DFT results

RbAsIF3 (P-1) by DFT-r2SCAN → energy separation between the two highest valence bands 0.24 eV
Sc2 Se6 Tl3 Tm1 (C2/m, #12) by r²SCAN+rVV10 → energy separation between the two highest valence bands 0.96 eV
F5 P1 (P6₃/mmc, #194) by r²SCAN+rVV10 → energy separation between the two highest valence bands 0.00 eV
Cu1 S2 Tb1 (P2₁/c, #14) by DFT-r2SCAN → energy separation between the two highest valence bands 0.00 eV
Cl6 Cu2 Hg1 K2 (C2/m, #12) by r²SCAN+rVV10 → energy separation between the two highest valence bands 0.06 eV
C₅H₈AgBrN₂ (C2/c, #15) by r²SCAN+rVV10 → energy separation between the two highest valence bands 0.04 eV
YScF6 (Fm-3m) by DFT-r2SCAN → energy separation between the two highest valence bands 0.00 eV
C11H14N2O4 (P21) by r²SCAN+rVV10 → energy separation between the two highest valence bands 0.00 eV
Ca1 O4 Sc2 (Pnma, #62) by DFT-r2SCAN → energy separation between the two highest valence bands 0.00 eV
KInZrF6 (P-31c) by DFT-r2SCAN → energy separation between the two highest valence bands 0.43 eV
PbCd(CO3)2 (R-3) by DFT-r2SCAN → energy separation between the two highest valence bands 0.35 eV
Cs3 F7 Pb2 (I4/mmm, #139) by DFT-r2SCAN → energy separation between the two highest valence bands 0.48 eV